When 2,2,6,6-tetramethyl-3,5-heptanedione (enol) adsorbed on W(110), with half a layer of O in threefold hollows (2×1) (molecular adsorption, coverage 0.59 nm⁻²) is calculated with rev-vdW-DF2, the shortest bond from adsorbate O to surface W is 2.22 Å.